- amorphous InGaZnO₄ cooled from the melt at 270 K/ps, O atom (bonded to 2 In and 1 Zn; 3.49 Å from the defect) at an O vacancy holding one H (charge -1; as H on metal; the missing O was bonded to 1 In and 3 Zn; nearest metals In at 1.6 Å, In at 1.8 Å, Zn at 2.0 Å, Zn at 3.6 Å and In at 3.9 Å): r2SCAN meta-GGA (remark: such values missed their lab check; a learned potential made the glass; metals trap two of the electrons, and in HSE06 such forms are almost never as stable as charge +1; includes a lasting rearrangement of the glass) ¹⁷O quadrupolar coupling constant C_Q 5.37 MHz, quadrupolar asymmetry 0.86
- Sn(NEtMe)4 adsorbed on α-cristobalite SiO2(101) with 4.9 single silanols per nm², coverage 0.61 per nm², intact: r2SCAN+rVV10 closest H···N hydrogen-bonding contact, surface O-H as donor 1.67 Å, largest Δr(Sn–N) upon adsorption 0.054 Å, largest Δr(C–N) upon adsorption 0.028 Å, largest Δr(C–H) upon adsorption -0.013 Å